Computed values

## amorphous InGaZnO4 of low density (5.53 g/cm³), O atom (neighbours Zn at 1.88 Å (which has 2 O), Zn at 1.89 Å (4 O), In at 2.14 Å (5 O); 3.3 Å from the defect) at an O vacancy (charge 0; the missing O was bonded to 2 In, 1 Ga and 1 Zn; nearest metals Zn at 1.5 Å, Ga at 1.6 Å, In at 2.3 Å, In at 2.6 Å and Zn at 3.8 Å), 1 eV broadening, energy scale calibrated to ZnO's measured peak
LAK with a full core hole on r²SCAN geometries results
remark: not checked against measurements; a learned potential made the glass
O K-edge XANES peak height (absolute cross section, peak 1 of 2): 1.03 Mb
O K-edge absorption cross section at the 2nd of 2 peaks: 0.51 Mb